DFT (LDA) gives MoSeTe [P-3m1] ((0001) in-plane biaxial strain of +3%) a minimum optical phonon frequency ω_min at the Γ point (imaginary modes negative) of 27.93 cm^-1.